Simulation summary

When Zr3Sc3Ru2Pt4 (I4/mmm) is calculated with WC, the calculated energy band gap is 0.00 eV.
We ran HSE06 on ScZn2Si (P4/mmm) and found that its calculated energy band gap is 0.00 eV.